Task: estimate the RPBE//rev-vdW-DF2 result for the reaction Al(CH3CH(CH2)CH3)2Cl* → Al(CH3CH(CH2)CH3)Cl* + CH3CH(CH2)CH3* on Al-terminated D023-ZrAl3(110) (remark: this method puts whole depositions too far uphill).
Answer: reaction energy relative to isolated adsorbed species, without coadsorbate interactions -0.52 eV

Q: What does r2SCAN give for a Ga atom (with a share of the trapped electrons; neighbours O at 1.89, 1.89 and 1.91 Å; nearest metal In at 2.58 Å; 3.81 Å from the defect) at an O vacancy holding one H (charge -1; as H on metal; the missing O was bonded to 3 Ga; nearest metals Ga at 1.7 Å, Ga at 1.8 Å, Ga at 2.2 Å, In at 3.2 Å and Ga at 3.4 Å) in amorphous In-Ga oxide (In:Ga = 1:5) (remark: a learned potential made the glass; metals trap two of the electrons, and in HSE06 such forms are almost never as stable as charge +1)?
A: The excess s-electron population in the atomic sphere over that of the same atom in the absence of the defect is 0.08.

Q: What does r²SCAN with half a core hole give for the O atom (of those within 4 Å) whose 1s level changes most at an O vacancy (charge +2) in amorphous In-Ga-Zn oxide (In:Ga:Zn = 1:3:2) (remark: such values missed their lab check; a learned potential made the glass; some sites include a lasting rearrangement of the glass)?
A: The 3-site mean of the normalised first moment M1/M0 of the O K-edge XAS for absorbers bonded to 1 In, 1 Ga and 1 Zn (528–548 eV integration window, 1 eV broadening, calibrated against the measured ZnO peak) is 538.62 eV, the 3-site mean of the normalised first moment M1/M0 of the O K-edge XAS for absorbers bonded to 1 In, 1 Ga and 2 Zn (528–548 eV integration window, 1 eV broadening, calibrated against the measured ZnO peak) is 538.76 eV, the avg. O K-edge XAS ΔE_onset (33 sites, ref. same atom without defect) is -0.19 eV, the minimum signed shift among 33 sites of the O K-edge NEXAFS onset from that of the same atom in the defect-free cell is -1.20 eV, the highest value over 33 sites of the oxygen K-edge X-ray absorption onset shift, referenced to the same atom without the defect is 0.75 eV and the O K-edge onset shift std. dev. (1σ, 33 sites) is 0.53 eV.

Q: What does PW6B95-D3(BJ)//ωB97X-D3(BJ) give for the product complex of the gas-phase abstraction TaH3Cp2 + Cl → TaH2Cp2 + HCl (doublet) (remark: not checked against measurements; strong spin-orbit coupling is left out)?
A: The H_rel (298 K, separated reactants as zero) is -197.7 kJ/mol.

Q: What does r²SCAN with semicore states give for a Zn atom (bonded to 3 O at 1.88 to 1.89 Å) in a-In–Ga–Zn–O with cation ratio In:Ga:Zn = 5:1:6 (defect-free, quenched sample 5) (remark: such values missed their lab check; a learned potential made the glass)?
A: The ⁶⁷Zn quadrupole coupling C_Q (eQV_zz/h) is 59.8 MHz.

Q: What does ωB97X-D3(BJ) give for gaseous B(NH2)(NHtBu)2 (name: aminobis(tert-butylamino)borane)?
A: The distance from central B to ligand N is 1.438 Å, the narrowest N–B–N angle is 117 ° and the maximum N-B-N angle is 122 °.

Q: What does r²SCAN+rVV10 give for Pt(MeCp)Me3 adsorbed on bare Cu2O(111) (coverage 0.81 per nm², intact) (remark: partly dissociated, with a bond stretched by over 18%)?
A: The largest change in d(C–H) from the free to the adsorbed molecule is 0.043 Å.

Q: What does r2SCAN give for a carbon–vacancy defect pair (C_i–V_Mo) in monoclinic Al8Mo3 (C2/m) (vacancy on the 4i Mo site, in a hole beside the vacant site, cell with β = 101°) (remark: not checked against measurements)?
A: The formation energy relative to the most stable C site in the extreme Al-rich limit, where a native defect has zero formation energy is 0.27 eV, the formation energy relative to the most stable C site in the extreme Mo-rich limit, where a native defect has zero formation energy is 3.04 eV and the formation energy relative to the most stable C site, at the midpoint of the chemical potential range is 1.66 eV.

Q: What does r²SCAN + one-dimensional multiphonon theory with HSE06 coupling give for a magnesium–titanium defect pair (MgHf–TiHf) in m-HfO2 (net spin 1 μB at charge -1 and 0 μB at charge -2) (remark: one charge is never the lowest (negative U); the host also self-traps holes; from an extrapolated curve; near or past the s-wave limit, so it only shows fast capture; such values missed their lab check badly, and real capture can be far faster)?
A: The σp(T = 300 K) for direct multiphonon capture of a hole at a defect of charge -2 is 1.8e-13 cm².

Task: estimate the HSE06 on r²SCAN geometries result for cubic SrTiO3 (Pm-3m) with Cl on 2.08% of the O sites (1.0×10²¹ cm⁻³) (periodic array of neutral dopants, at the undoped r2SCAN lattice, no spin-orbit coupling) (remark: this method missed its lab check; forms that distort the whole host were lower).
Answer: rigid-band conductivity effective mass of the pure host at the same free-electron density 0.692 m_e and unscreened plasma frequency ħω_p (rigid-band model of the undoped host, same electron density) 1.45 eV

Task: estimate the transition-state theory with Eckart tunneling on PW6B95-D3(BJ)//ωB97X-D3(BJ) result for the reaction of RuHF4 with H2 to form RuH2F3 and HF in the gas phase (remark: the same calculation in ωB97M-V missed its lab check on rates; a lower saddle may exist; one step's saddle wasn't found in DFT; needs a change of spin, so may be far slower).
Answer: log10 k at 100 °C (quartet path, high-pressure limit, k in cm³ molecule⁻¹ s⁻¹) -28.7, log10 k at 200 °C (quartet path, high-pressure limit, k in cm³ molecule⁻¹ s⁻¹) -25.5, log10 k at 300 °C (quartet path, high-pressure limit, k in cm³ molecule⁻¹ s⁻¹) -23.2 and log10 k at 400 °C (quartet path, high-pressure limit, k in cm³ molecule⁻¹ s⁻¹) -21.5

Q: What does G0W0@ωB97X-D3(BJ)//ωB97X-D3(BJ) give for gaseous BCl2I (name: dichloroiodoborane)?
A: The BE of occupied level 1 (levels counted from the highest, degeneracies grouped) is 10.2 eV, the BE of occupied level 2 (levels counted from the highest, degeneracies grouped) is 10.5 eV, the BE of occupied level 3 (levels counted from the highest, degeneracies grouped) is 11.8 eV, the BE of occupied level 4 (levels counted from the highest, degeneracies grouped) is 12.4 eV, the BE of occupied level 5 (levels counted from the highest, degeneracies grouped) is 13.9 eV and the BE of occupied level 6 (levels counted from the highest, degeneracies grouped) is 14.5 eV.

Task: estimate the r²SCAN+rVV10 with HSE06 band edges result for hydrogen in an interstitial position (H_i) in B1 PbS (with the pure elements as reservoirs) (remark: not checked against measurements).
Answer: energy of defect formation with the Fermi level at the gap centre 0.89 eV and most stable charge state with the Fermi level at midgap 1 e

Task: estimate the DD-r²SCAN result for Al on Si's site next to C on Si's site in alpha-quartz SiO2 (P3221) (net spin 1 μB at charge 0 and 0 μB at charge -1) (remark: such values missed their lab check).
Answer: vertical optical emission energy, conduction band to defect, charge 0 before capture 3.98 eV, vertical optical ionization energy, electron to the conduction band, initial charge state -1 8.87 eV, vertical emission energy for radiative hole capture at charge state -1 1.71 eV and E_opt (vertical), hole photoionization to the valence band from charge 0 6.60 eV

Task: estimate the vdW-DF2 result for CF2 on pristine β-Mo2N-type tetragonal W2N(001) (coverage 0.68 per nm², reacted: split into CF (on W) and F (on W), 1 C-F bond opened) (remark: the same calculation in r2SCAN+rVV10 missed its lab check; the surface is metastable, as it has a lower form; other products may be lower).
Answer: reaction energy for chemisorption from the gas, with reaction at the surface (negative = exothermic) -4.54 eV

Task: estimate the RPBE//rev-vdW-DF2 result for the decomposition of the PF adsorbate to F and P adatoms on rhodium (100) (remark: not checked against measurements).
Answer: reaction energy relative to isolated adsorbed species, without coadsorbate interactions 0.54 eV

Task: estimate the transition-state theory on r²SCAN+rVV10 result for the reaction Si-O + CH3OH → Si-OCH3 + H-O of one molecule with one Si-O bond in borophosphosilicate glass with three B and two P to 14 Si (modelled as Si28B6P4O75) (at one 1.6 Å bond picked as typical, with the attacked Si bonded to 4 O, and the leaving O to 2 Si at an angle of 138° to the bond) (remark: not checked against measurements; the glass is a bond-switching model; a higher saddle may lie on the way; no tunnelling or back reaction).
Answer: log10 of the frequency factor in s⁻¹ at 900 °C, zero-point term included 13.3

Q: What does r2SCAN give for an O atom (bonded to 3 In; 3.84 Å from the defect) at an O vacancy (charge 0; the missing O was bonded to 2 In and 1 Ga; nearest metals Ga at 1.5 Å, In at 1.8 Å, In at 2.3 Å, Ga at 3.4 Å and Ga at 3.4 Å) in indium gallium oxide (amorphous, 1 In per 2 Ga) (remark: not checked against measurements; a learned potential made the glass; with the core hole its sign may differ)?
A: The initial-state O 1s core-level shift (CLS) from the mean O binding energy in the defect-free film is 0.16 eV and the initial-state O 1s core-level binding energy shift relative to the same atom in the defect-free structure is -0.02 eV.

Q: What does r²SCAN ΔSCF on r²SCAN+rVV10 geometries give for an O atom (in C5MoO5; bonded to C; O-C 1.16 Å; one of 3 alike) of reacted Mo(CO)6 (split into C5MoO5 (on Pt) and CO (on Pt)) on bare Pt(111) (coverage 0.94 per nm²) (remark: not checked against measurements; other products may be lower)?
A: The O 1s XPS chemical shift (work function of the adsorbate-free surface added) from O bound to C in gas-phase molybdenum hexacarbonyl is -3.01 eV, the initial-state part of the O 1s shift (relative to O bonded to C in gaseous hexacarbonylmolybdenum, after adding the adsorbate-free surface's work function) is -0.46 eV and the final-state (screening) part of the O 1s shift (relative to O bonded to C in gaseous hexacarbonylmolybdenum, after adding the adsorbate-free surface's work function) is -2.55 eV.

Task: estimate the r2SCAN result for cadmium diffusion by exchange with a vacancy in orthorhombic MoN (Pnma) (on Mo's site, paired with a vacancy of Mo, axes b < c < a) (remark: a structure wasn't relaxed in its final electronic state).
Answer: cadmium Bader net charge in the minimum-energy state 1.10 e, magnetic moment of the cadmium atom in the minimum-energy configuration 0 μB, ΔV_rel (ground state) 0.7 Å3, nearest cadmium-nitrogen separation in the lowest-energy state 2.17 Å and nearest cadmium-molybdenum separation in the lowest-energy state 2.78 Å

Q: What does spin-polarized r²SCAN+rVV10 on geometries relaxed without spin give for a parallel-plate capacitor of wurtzite-type Al0.67Sc0.33N(0001) with both Pt(111) plates grounded (8 cation planes thick, ordered alloy with zigzag chains of the rarer cation, fcc Pt strained to fit the film, single domain, with 1/3 F added for each outermost cation at its top interface, polarized away from the top interface) (remark: not checked against measurements; an interface reacted; includes any change in the interface's reconstruction)?
A: The energy change from the stoichiometric interface (relative to F2 at 0 K, uncorrected) is -2.46 eV per F added.

Task: estimate the PBEsol ΔSCF on r²SCAN+rVV10 geometries result for a C atom (bonded to H and 2 C, and to Ru of the surface; C-C 1.44 Å, C-surface Ru 2.17 Å; one of 2 alike) of intact adsorbed PhSH on bare Ru(0001) (coverage 0.99 per nm²) (remark: not checked against measurements; at best metastable, as a reacted form is lower).
Answer: core-level C 1s binding-energy shift (relative to C bonded to H and 2 C in gaseous PhSH, C-C 1.39 Å, the higher in binding energy of 2 such, after adding the adsorbate-free surface's work function) -0.88 eV

Q: What does PBEsol ΔSCF on r²SCAN geometries give for a germanium–vacancy defect pair (GeLa–VO) in hexagonal La2O3 (charge +3, on the O site with 6 La at 2.73 Å and the O site with 4 La at 2.37 to 2.45 Å, atom: O with 1 Ge at 1.78 Å and 3 La at 2.52 to 2.90 Å, 1.8 Å from the defect) (remark: such values missed their lab check)?
A: The O 1s core-level shift relative to the same site in the perfect crystal is 1.35 eV and the ΔEB(O 1s) relative to the perfect-crystal O site average is 1.48 eV.

Q: What does r²SCAN-D4/SMD//B3LYP-D4 with no outer waters give for the aqueous-phase complexation reaction Ti(OH)4(H2O)2 + C6H15NO3 ⇌ Ti(C6H13NO3)(OH)2 + 4 H2O (ligand, in any protonation state: triethanolamine) (remark: not checked against measurements, and ωB97M-V/SMD's mean absolute error on binding constants is 9.3 log units)?
A: The log Keq at 25 °C is 14.0.

Task: estimate the ωB97X-D3(BJ) result for the pre-reaction complex of the gas-phase protolysis NbBr5 + (CH3)2NNH2 → Nb(CH3N(CH3)NH)Br4 + HBr (singlet).
Answer: H-Br internuclear distance for the bond formed in going from reactants to products 2.69 Å and H-Br Mayer bond order (bond formed by the reaction) 0.00

Task: estimate the r2SCAN result for chromium diffusion by exchange with a vacancy in tetragonal Nb4N3 (I4/mmm) (on Nb's site, paired with a vacancy of Nb).
Answer: chromium Bader net charge in the minimum-energy state 1.26 e, magnetic moment of the chromium atom in the minimum-energy configuration 2.54 μB, ΔV_rel (ground state) -6.5 Å3 and nearest chromium-nitrogen separation in the lowest-energy state 2.09 Å

Task: estimate the PW6B95-D3(BJ)//ωB97X-D3(BJ) result for the vapor-phase conversion of AlH2F and SiH4 into AlH3 and SiH3F by exchange of ligands (remark: not checked against measurements).
Answer: ΔH_rxn at 298 K 65.0 kJ/mol

Q: What does ωB97X-D3(BJ) give for the gas-phase insertion Pt(MeCp)(CH3)3 + GeH2 → Pt(GeH2CH3)(MeCp)(CH3)2?
A: The entropy of activation at 298 K with respect to the free reactants (singlet channel, 1 bar standard state) is -167.3 J/(mol K) and the zero-point energy correction to the activation enthalpy from separated reactants (singlet pathway) is 6.7 kJ/mol.

Task: estimate the r²SCAN+rVV10 result for a Pca2_1 Hf0.5Zr0.5O2 (111) slab in vacuum (5 cation layers) (polar axis c, Hf and Zr in alternate planes, with 4 × (O added as a peroxide) on each face per 45 Å² cell) (remark: not checked against measurements; the k-mesh can miss a band edge).
Answer: bulk-referenced electron affinity (positive polarization face) 2.95 eV and bulk-based EA of the negatively polarized surface 4.08 eV

Task: estimate the r²SCAN+rVV10 result for (Ba, W):ZrO2, antipolar orthorhombic Pbca, Ba/(all cations) = 6.25%, W/(all cations) = 6.25% (stress-free, one quasi-random Zr28Ba2W2O64 cell).
Answer: average Bader charge of Ba 1.55 e, average Bader charge of Zr 2.68 e, average Bader charge of W 3.13 e and average Bader charge of O -1.32 e

Task: estimate the HSE06 on r²SCAN geometries result for an O atom (bonded to 2 In and 2 Zn; 3.31 Å from the defect) at an O vacancy holding one H (charge +1; as H on metal; the missing O was bonded to 1 In and 2 Zn; nearest metals Zn at 1.8 Å, In at 2.1 Å, Zn at 2.4 Å, Zn at 3.4 Å and Zn at 3.5 Å) in indium zinc oxide (amorphous, 1 In per 1 Zn) (remark: such values missed their lab check; a learned potential made the glass; the structure isn't a minimum in HSE06).
Answer: ¹⁷O quadrupolar coupling constant C_Q 1.96 MHz

Q: What does TASK give for H interstitial defect in the vicinity of the orthorhombic HfO2(100)/a-SiO2 interface (4.0 Å into the orthorhombic HfO2 from interface 2, bonded to 1 O at charge +1, bonded to 3 Hf at charge -2) (remark: one site in one model; one charge is only metastable; its depth differs with its charge; the same calculation in HSE06 missed its lab check)?
A: The CTL (-1/-2) relative to the o-HfO2 VBM is 5.90 eV.